cubic perovskite KNiF3, +1.5% biaxial strain in (001), no Poisson relaxation | r2SCAN | total magnetic moment per atom: 0.0 μB/atom
Cd3Zn3Se5Te (space group P3m1) | HSE06 | theoretical lowest direct band-gap energy E_dir: 1.382 eV | 50th-percentile optical transition energy: 5.827 eV
GeHfO3 (space group Pm-3m), pressure: 9 GPa | TASK | theoretical lowest direct band-gap energy E_dir: 2.729 eV
Heusler FeCo2Ga | r2SCAN | density of states within about 0.2 eV of the Fermi energy: 0.398 states/eV per atom | avg. Fermi velocity vF: 4.919 10⁵ m/s | spin polarisation in the vicinity of the Fermi level: -7.70 % | polycrystalline shear modulus in the Voigt-Reuss-Hill approximation: 105.0 GPa | isotropic Young's modulus in the Voigt–Reuss–Hill (VRH) scheme: 268.4 GPa | elastic stiffness constant C11: 281.9 GPa